GGA-PBEsol predicts that the band of the wag of BH2 bonded to two Si (one mode per cell) at the reacting site after the step B2H6(g) → BH3* + BH3(g) (at the two atoms of one dimer (bare Si and bare Si)) on Si(001)-(2×1) slab with the remaining surface sites passivated by hydrogen (2.4 nm² cell) (remark: not checked against measurements; the product may have lower forms) has an infrared band strength per cell for out-of-plane polarisation of 0.4 km/mol. GGA-PBEsol predicts that the band of the O-H stretch of hydrogen-bonded OH bonded to Si (the 3rd highest in wavenumber of 3 such; one mode per cell) at the reacting site before the step O-H* + SiMe3Cl → O-SiMe3* + HCl on a-SiO2 with 4.1 surface OH sites per nm² (1.5 nm² cell) (remark: not checked against measurements; one small patch, and a learned potential made the glass; rough, from few k-points) has an infrared intensity per cell, sum of the two in-plane polarizations of 2700 km/mol.